First-principles data

formula	case	functional	remark	result
bare Cu(111)	hydridodimethylaluminium adsorbed on a full inhibitor layer of butanethiol (bound by BuSH → C4H9S* + ½ H2; 6.1 per nm²), less one molecule per cell,, 1.48 nm² cell, gas at 10 Pa	transition-state theory on optB88-vdW//r2SCAN+rVV10	not checked against measurements; with estimated vibrations	log10 of the equilibrium fractional coverage by the intact molecule at 250 °C, ignoring reactions 0.0
clean W(110) surface	reaction SiH3(NSi2H6) → SiH3* + NSi2H6* at a full inhibitor layer of aniline (bound by aniline → C6H6N* + ½ H2; 2.7 per nm²), 1.48 nm² cell	rev-vdW-DF2//r2SCAN+rVV10	not checked against measurements; other bonds change too	reaction energy to the adsorbed products, relative to the separated reactants -1.18 eV